Calculations on ZrPtZn [P-62m] with SevenNet-0 (machine-learned potential) yield a Hill-averaged shear modulus GH of 15.14 GPa, a VRH-averaged elastic modulus E of 43.81 GPa, a stiffness matrix element C11 of 175.5 GPa, a stiffness matrix element C12 of 151.9 GPa, a stiffness matrix element C13 of 130.5 GPa and a stiffness matrix element C33 of 130.9 GPa.
Calculations on Sn2Rh2Ba [I4/mmm] with SevenNet-l3i5 (machine-learned potential) yield a Hill-averaged shear modulus GH of 12.65 GPa, a VRH-averaged elastic modulus E of 35.18 GPa, a stiffness matrix element C11 of 88.27 GPa, a stiffness matrix element C12 of 35.82 GPa, a stiffness matrix element C13 of 47.64 GPa and a stiffness matrix element C33 of 54.72 GPa.